At the HSE06 level, Hf_i in ordered Hf0.5Zr0.5O2 (P2_1) (remark: further charges may be stable) shows a transition level above valence band (+4/+3) of 3.53 eV, a transition level below conduction band (+4/+3) of 2.20 eV, a transition level above valence band (+3/+2) of 4.09 eV, a transition level below conduction band (+3/+2) of 1.65 eV, a transition level above valence band (+2/+1) of 4.23 eV and a transition level below conduction band (+2/+1) of 1.51 eV.
According to r²SCAN, a (110) slab of PZT 25/75 (I4mm) (top layer a half-occupied layer of O, then Pb, from the bulk band edges) has an ionization energy of 5.46 eV.
At the r2SCAN+rVV10 with HSE06 band edges level, interstitial Se in GeSeS (P21/c) shows a zero phonon line (electron capture at charge +1) of 2.12 eV, a relaxation energy (electron capture at charge +1) of 0.26 eV, a mean phonon energy (electron capture at charge +1) of 25 meV, a lower bound on the Huang Rhys factor (electron capture at charge +1) of 10.3, a classical barrier to nonradiative capture (electron capture at charge +1) of 3.30 eV and an emission peak if radiative (electron capture at charge +1) of 1.86 eV.
According to HSE06, a (100) slab of sodium manganese pyrophosphate (P-1) (top layer O, then MnO, from the bulk band edges) has an electron affinity of 0.32 eV.
According to HSE06, a (110) slab of inverse spinel magnesium gallate (P4_122) (top layer a half-occupied layer of Ga, then MgGaO4, from the bulk band edges) has an electron affinity of 2.56 eV.
According to r²SCAN, the (001) surface of Fe4AlSi3 (P4/mmm) (ending in 2 Fe over 2 Si and, on the other side, ending in AlSi over 2 Fe) has a mean surface energy of 3.46 J/m² and a mean tensile surface stress averaged over directions of 3.3 N/m.
At the HSE06 level, Cr_Mg in Hg2MgS3 (Imm2) shows a transition level above valence band (+2/+1) of 0.19 eV, a transition level below conduction band (+2/+1) of 1.35 eV, a transition level above valence band (+1/0) of 0.86 eV and a transition level below conduction band (+1/0) of 0.68 eV.
At the r2SCAN with HSE06 band edges level, F on O's site in Bi2(SO4)(TeO3)2 (C2/c) (site 8f at 0.2 0.27 0.62, in the growth that favours it most) (remark: further charges may be stable) shows a formation energy with Fermi level at valence band top (charge +1) of -1.92 eV, a formation energy with Fermi level at valence band top (charge 0) of 1.24 eV and a formation energy with Fermi level at valence band top (charge -1) of 4.17 eV.
According to HSE06, a random alloy of Bi0.75Sb1.25S3 (Pnma) has a theoretical band gap with spin-orbit coupling of 1.68 eV, a theoretical least direct gap of 1.96 eV, a theoretical gap bowing of 0.15 eV and a bowing with spin-orbit coupling of 0.50 eV.
According to r²SCAN, a (001) slab of melilite-type Na2O7V2Zn (top layer 2 Na, then 2 O, from the bulk band edges) has an ionization energy of 5.69 eV.
At the HSE06 level, a (010) slab of Gd2O15W4 (P2_1/c) (top layer a half-occupied layer of O, then O, O, W, O, a half-occupied layer of O and W, from the bulk band edges) shows an ionization energy of 10.03 eV.
According to r2SCAN with HSE06 band edges, Sm_Rb in O2RbSm (R-3m) (remark: further charges may be stable) has a zero phonon line (hole capture at charge +1) of 4.21 eV, a relaxation energy (hole capture at charge +1) of 1.11 eV, a mean phonon energy (hole capture at charge +1) of 39 meV, a lower bound on the Huang Rhys factor (hole capture at charge +1) of 28.5, a classical barrier to nonradiative capture (hole capture at charge +1) of 2.14 eV and an emission peak if radiative (hole capture at charge +1) of 3.09 eV.
According to r²SCAN, a (103) slab of Al8Au4CaSi (P4mm) (top layer a half-occupied layer of Al, then Al, Al and Si and, on the other side, top layer a half-occupied layer of Al, then Al and Au) has a mean surface energy of 1.16 J/m² and a mean tensile surface stress averaged over directions of 0.3 N/m.
At the r²SCAN level, a (110) slab of Al2Eu3P4 (C2/c) (top layer AlP, then Eu) shows an outer atoms move out from slab middle (Al) of -0.44 Å and an outer atoms move out from slab middle (P) of 0.16 Å.
According to r2SCAN+rVV10 with HSE06 band edges, Mg_Sn in AsMgPSn (I2_12_12_1) (remark: further charges may be stable) has a transition level above valence band (-1/-2) of 0.74 eV and a transition level below conduction band (-1/-2) of 0.98 eV.
At the HSE06 level, S on O's site in MgO (Fm-3m) (remark: further charges may be stable) shows an emission width at 300 K (electron capture at charge +1) of 0.66 eV.